When a sheet of BP is calculated with GGA-PBE, the mean in-plane stiffness (2D Young's modulus) is 135.2 N/m.